{"compound": "slab model of the orthorhombic Pca21 Hf0.5Zr0.5O2 (001) surface (free-standing, 8 cation layers)", "system": "polar along c, Hf and Zr ordered in alternate layers, positive face with 2 adsorbed H2O minus 1 H⁺, negative face with 2 adsorbed H2O plus 1 H⁺, all per 26 Å²", "method": "r2SCAN+rVV10", "remark": "not checked against measurements; rough, as the bare film leaves this phase", "reaction energy per cell of the bare film taking up H2O (negative when exothermic) [eV]": -7.308}
{"compound": "Nd-substituted rutile TiO2 with interstitial hydrogen (8-f.u. supercell, 1 Nd_Ti, 1 H_i)", "system": "minimum-energy configuration among those examined, no residual stress, sp. gr. P1, rutile parent-cell axes (a ≤ b)", "method": "PBEsol", "remark": "the same calculation in r2SCAN+rVV10 missed its lab check; the rutile cell is partly reconstructed; the cell is polar, so this may be a frozen ferroelectric's response; undoped rutile TiO2 comes out much too soft", "a-axis soft-mode frequency [1/cm]": 212, "wavenumber of the soft transverse optical phonon polarised along b [1/cm]": 212, "polar soft-mode frequency ω_SM along c [1/cm]": 119, "fraction of the a-axis ionic permittivity due to the soft mode": 0.23, "relative contribution of the soft mode to the lattice dielectric constant along b": 0.21, "c-axis soft-mode contribution normalized to the c-axis ionic dielectric constant": 0.39}